Computed values

Crystal; Symmetry; Method; Result
Na3Al2(PO4)3; C2/c, monoclinic; r²SCAN; volume 11.0 Å³/atom
Si: the Si(001) surface with 4 O and 1 H added, structure d58012; -; PBEsol; energy from the start 0.26 eV
homoepitaxial Pd(100) film grown at 325 K and 0.003 ML/s; -; PBE; "terrace barrier 0.730 eV; descent barrier 0.856 eV"
Na3LuCl6; P2_1/c, monoclinic; r2SCAN with spin-orbit coupling, ΔSCF scaled to measurement; energy of Bi³⁺'s A band in absorption 3.82 eV
Sr2ZnBeF8; I-4, tetragonal; r2SCAN+rVV10; volume 13.3 Å³/atom
H2N-Si-CH2-Si-OH dimer configuration (strain ε = +0.5%); -; PBE; strain and crowding energy 0.13 eV per dimer
CdTeO4; P2_1/c, monoclinic; r2SCAN+rVV10; formation energy -1.24 eV/atom
cotunnite HfO2; Pnma; r²SCAN; net magnetic moment 0.00 μB/atom
Th2Cu2In; P4/mbm; r²SCAN; formation energy -0.30 eV/atom
Rh/Ir/Ru(0001) at +2% strain; -; RPBE; "d-band centre -1.72 eV; lowest exchange energy with the second layer 0.21 eV; dissolution potential 0.783 V"
ThAl2As2Te2; P-3m1, trigonal; HSE06+D3; "calculated least direct gap 1.20 eV; density 5.59 g/cm³; energy above competing phases 282 meV/atom"
(031)-oriented LaPtGe surface; Pmmn, orthorhombic; r²SCAN; surface energy 1.13 J/m2